[HSE06 on r2SCAN geometries] a-In-Zn-O (cation ratio In:Zn = 5:1), In atom (neighbours O at 2.08, 2.13, 2.22 and 2.22 Å; H at 1.84 Å; nearest metal Zn at 2.97 Å; 1.84 Å from the defect) at an O vacancy holding one H (charge +1; as H on metal; the missing O was bonded to 4 In; nearest metals In at 2.0 Å, In at 2.2 Å, In at 2.8 Å, In at 3.0 Å and In at 3.6 Å) (remark: such values missed their lab check, which had only other elements; a learned potential made the glass): quadrupole coupling C_Q of ¹¹⁵In = -162 MHz, field-gradient asymmetry η = 0.48
[HSE06 on r2SCAN geometries] amorphous multicomponent oxide with In, Ga and Zn cations in a mole ratio of 2:1:1, In atom (bonded to 6 O; 2.89 Å from the defect) at interstitial H (charge -1; as a hydroxyl; nearest metals In at 2.8 Å, In at 2.8 Å, In at 2.9 Å, In at 3.0 Å and In at 3.1 Å) (remark: such values missed their lab check, which had only other elements; a learned potential made the glass; it may ionize in a larger cell; metals trap two of the electrons, and in HSE06 such forms are almost never as stable as charge +1; includes a lasting rearrangement of the glass): quadrupole coupling C_Q of ¹¹⁵In = 95 MHz
[LAK on r2SCAN geometries] low-density amorphous InGaZnO4 (4.75 g/cm³), In atom (bonded to 5 O at 2.06 to 2.22 Å), melt-quench model no. 3, without defects (remark: such values missed their lab check, which had only other elements; a learned potential made the glass): quadrupole coupling C_Q of ¹¹⁵In = 186 MHz
[HSE06 on r2SCAN geometries] amorphous multicomponent oxide with In, Ga and Zn cations in a mole ratio of 10:1:1, In atom (bonded to 5 O; 3.81 Å from the defect) at an O vacancy holding two H (charge 0; as two H on metals; the missing O was bonded to 3 In and 1 Zn; nearest metals In at 2.1 Å, In at 2.2 Å, Zn at 2.3 Å, In at 3.1 Å and In at 3.2 Å) (remark: such values missed their lab check, which had only other elements; a learned potential made the glass): quadrupole coupling C_Q of ¹¹⁵In = -145 MHz
[LAK on r2SCAN geometries] a-In-Ga-O (cation ratio In:Ga = 3:1), In atom (bonded to 6 O; 2.62 Å from the defect) at an O vacancy holding two H (charge +2; as one H on metal and a hydroxyl; the missing O was bonded to 2 In and 2 Ga; nearest metals Ga at 2.0 Å, In at 2.2 Å, Ga at 2.2 Å, In at 2.7 Å and Ga at 3.4 Å) (remark: such values missed their lab check, which had only other elements; a learned potential made the glass): quadrupole coupling C_Q of ¹¹⁵In = 188 MHz
[LAK on r2SCAN geometries] amorphous multicomponent oxide with In, Ga and Zn cations in a mole ratio of 2:2:1, In atom (bonded to 5 O and 1 H; to 6 O without the defect; 2.06 Å from the defect) at interstitial H (charge -1; as H on metal; nearest metals In at 1.8 Å, In at 2.1 Å, Ga at 3.3 Å, Zn at 3.4 Å and In at 3.6 Å) (remark: such values missed their lab check, which had only other elements; a learned potential made the glass; usually not the lowest form at this charge): quadrupole coupling C_Q of ¹¹⁵In = -134 MHz
[LAK on r2SCAN geometries] amorphous In2O3, In atom (bonded to 6 O at 2.06 to 2.61 Å), defect-free, quenched sample 4 (remark: such values missed their lab check, which had only other elements; a learned potential made the glass): quadrupole coupling C_Q of ¹¹⁵In = 186 MHz
[HSE06 on r2SCAN geometries] a-In-Zn-O (cation ratio In:Zn = 1:3), In atom (bonded to 5 O; to 6 O without the defect; 2.66 Å from the defect) at an O vacancy holding two H (charge +2; as one H on metal and a hydroxyl; the missing O was bonded to 3 In and 1 Zn; nearest metals Zn at 2.1 Å, In at 2.1 Å, In at 2.2 Å, In at 2.7 Å and Zn at 2.8 Å) (remark: such values missed their lab check, which had only other elements; a learned potential made the glass): quadrupole coupling C_Q of ¹¹⁵In = 170 MHz
[DFT-r2SCAN] amorphous In-Ga-Zn oxide (In:Ga:Zn = 3:1:1), In atom (bonded to 5 O; to 6 O without the defect; 3.01 Å from the defect) at an O vacancy holding one H (charge +1; as H on metal; the missing O was bonded to 1 In and 3 Zn; nearest metals Zn at 2.0 Å, Zn at 2.1 Å, Zn at 2.4 Å, In at 2.5 Å and In at 3.0 Å) (remark: such values missed their lab check, which had only other elements; a learned potential made the glass; the sign means little, as η is near 1): quadrupole coupling C_Q of ¹¹⁵In = -234 MHz, field-gradient asymmetry η = 0.95
[LAK on r2SCAN geometries] amorphous multicomponent oxide with In, Ga and Zn cations in a mole ratio of 1:2:1, In atom (bonded to 5 O; 3.83 Å from the defect) at an O vacancy holding one H (charge +1; as H on metal; the missing O was bonded to 1 In and 2 Ga; nearest metals Ga at 1.8 Å, In at 1.9 Å, Ga at 2.2 Å, Ga at 3.6 Å and Ga at 3.7 Å) (remark: such values missed their lab check, which had only other elements; a learned potential made the glass; includes a lasting rearrangement of the glass): quadrupole coupling C_Q of ¹¹⁵In = -177 MHz
[LAK on r2SCAN geometries] amorphous In-Ga-Zn oxide (In:Ga:Zn = 4:2:3), In atom (with a share of the trapped electrons; neighbours O at 2.10, 2.18, 2.21 and 2.37 Å; nearest metal Ga at 3.13 Å; 1.67 Å from the defect) at an O vacancy (charge 0; the missing O was bonded to 2 In, 1 Ga and 1 Zn; nearest metals In at 1.7 Å, Zn at 1.9 Å, In at 2.5 Å, Ga at 2.6 Å and Zn at 3.5 Å) (remark: such values missed their lab check, which had only other elements; a learned potential made the glass; it may ionize in a larger cell): quadrupole coupling C_Q of ¹¹⁵In = -225 MHz, field-gradient asymmetry η = 0.80
[DFT-r2SCAN] amorphous multicomponent oxide with In, Ga and Zn cations in a mole ratio of 1:1:4, In atom (bonded to 5 O; 3.44 Å from the defect) at an O vacancy (charge 0; the missing O was bonded to 4 Zn; nearest metals Zn at 1.7 Å, Zn at 1.9 Å, Zn at 1.9 Å, Zn at 3.0 Å and In at 3.4 Å) (remark: such values missed their lab check, which had only other elements; a learned potential made the glass): quadrupole coupling C_Q of ¹¹⁵In = 208 MHz, field-gradient asymmetry η = 0.74
[LAK on r2SCAN geometries] amorphous multicomponent oxide with In, Ga and Zn cations in a mole ratio of 3:1:2, In atom (bonded to 5 O; to 6 O without the defect; 3.42 Å from the defect) at interstitial H (charge +1; as a hydroxyl; nearest metals In at 2.6 Å, In at 2.6 Å, In at 2.7 Å, Ga at 2.8 Å and Ga at 2.9 Å) (remark: such values missed their lab check, which had only other elements; a learned potential made the glass): quadrupole coupling C_Q of ¹¹⁵In = 219 MHz
[HSE06 on r2SCAN geometries] amorphous multicomponent oxide with In, Ga and Zn cations in a mole ratio of 4:1:1, In atom (bonded to 5 O; 3.45 Å from the defect) at an O vacancy (charge +2; the missing O was bonded to 3 In and 1 Zn; nearest metals Zn at 2.1 Å, In at 2.4 Å, In at 2.7 Å, In at 2.8 Å and Ga at 3.2 Å) (remark: such values missed their lab check, which had only other elements; a learned potential made the glass; includes a lasting rearrangement of the glass): quadrupole coupling C_Q of ¹¹⁵In = 226 MHz
[LAK on r2SCAN geometries] amorphous multicomponent oxide with In, Ga and Zn cations in a mole ratio of 3:2:1, In atom (bonded to 5 O; 3.16 Å from the defect) at interstitial H (charge +1; as a hydroxyl; nearest metals Ga at 2.4 Å, In at 2.6 Å, Zn at 2.6 Å, Ga at 2.8 Å and In at 3.1 Å) (remark: such values missed their lab check, which had only other elements; a learned potential made the glass): quadrupole coupling C_Q of ¹¹⁵In = 118 MHz
[DFT-r2SCAN] amorphous multicomponent oxide with In, Ga and Zn cations in a mole ratio of 2:1:3, In atom (bonded to 6 O; 2.54 Å from the defect) at interstitial H (charge -1; as a hydroxyl; nearest metals Ga at 2.4 Å, Zn at 2.5 Å, Zn at 2.5 Å, In at 2.5 Å and Zn at 2.6 Å) (remark: such values missed their lab check, which had only other elements; a learned potential made the glass; it may ionize in a larger cell; metals trap two of the electrons, and in HSE06 such forms are almost never as stable as charge +1; includes a lasting rearrangement of the glass): quadrupole coupling C_Q of ¹¹⁵In = 167 MHz, field-gradient asymmetry η = 0.54
[DFT-r2SCAN] amorphous multicomponent oxide with In, Ga and Zn cations in a mole ratio of 5:1:3, In atom (with a share of the trapped electrons; neighbours O at 2.12, 2.13, 2.14 and 2.19 Å; nearest metal In at 3.02 Å; 1.69 Å from the defect) at an O vacancy (charge 0; the missing O was bonded to 4 In; nearest metals In at 1.7 Å, In at 1.9 Å, In at 2.1 Å, In at 2.6 Å and Zn at 3.2 Å) (remark: such values missed their lab check, which had only other elements; a learned potential made the glass; it may ionize in a larger cell): quadrupole coupling C_Q of ¹¹⁵In = 114 MHz, field-gradient asymmetry η = 0.09
[DFT-r2SCAN] a-In-Ga-O (cation ratio In:Ga = 1:1), In atom (bonded to 5 O; 3.55 Å from the defect) at interstitial H (charge -1; as H on metal; nearest metals Ga at 1.8 Å, In at 2.0 Å, In at 2.7 Å, In at 3.1 Å and In at 3.4 Å) (remark: such values missed their lab check, which had only other elements; a learned potential made the glass; usually not the lowest form at this charge; includes a lasting rearrangement of the glass): quadrupole coupling C_Q of ¹¹⁵In = -215 MHz, field-gradient asymmetry η = 0.58
[HSE06 on r2SCAN geometries] amorphous In-Ga oxide (In:Ga = 1:5), In atom (bonded to 5 O; 3.74 Å from the defect) at interstitial H (charge +1; as a hydroxyl; nearest metals Ga at 2.5 Å, Ga at 2.5 Å, Ga at 2.7 Å, Ga at 2.8 Å and Ga at 3.1 Å) (remark: such values missed their lab check, which had only other elements; a learned potential made the glass): quadrupole coupling C_Q of ¹¹⁵In = -341 MHz